Simulation summary

HSEsol run on CuAlTe2 (I-42d) finished: net magnetic moment = 0.00 μB/atom
r²SCAN run on Mn-Al compound MnAl3 (I4/mmm) finished: net magnetic moment = 0.00 μB/atom
r²SCAN run on OsAsTe (P21/c) finished: net magnetic moment = 0.00 μB/atom
r²SCAN run on HfZrO4 (P21) finished: net magnetic moment = 0.00 μB/atom
r²SCAN run on Ir5Sn7 (I4mm) finished: net magnetic moment = 0.00 μB/atom
r²SCAN run on Ti-Bi compound Ti3Bi (Cmcm) finished: net magnetic moment = 0.00 μB/atom
r²SCAN run on calcium copper oxide Ca5Cu6O12 (P2/c) finished: net magnetic moment = 0.00 μB/atom
r²SCAN run on Mg3BN3 (P6_3/mmc) finished: net magnetic moment = 0.00 μB/atom
r²SCAN run on Bi2Si3O9 (P63/m) finished: net magnetic moment = 0.00 μB/atom
r²SCAN run on Y-Ir-Sn compound YIrSn (Pnma) finished: net magnetic moment = 0.00 μB/atom
r2SCAN+rVV10 run on TaAsTe (Immm) finished: net magnetic moment = 0.00 μB/atom
r2SCAN+U run on LiV4O5F7 (P1) (remark: the magnetic order is undecided) finished: net magnetic moment = 0.24 μB/atom
r²SCAN run on La3Co2Sn7 (Cmmm) finished: net magnetic moment = 0.12 μB/atom
r²SCAN run on copper manganese selenide Cu4MnSe4 (R-3m) (remark: the magnetic order is undecided) finished: net magnetic moment = 0.49 μB/atom
r²SCAN run on tetragonal Mg2CoH5 finished: net magnetic moment = 0.00 μB/atom
HSE run on BaSrSi4O4N4 (P1) finished: net magnetic moment = 0.00 μB/atom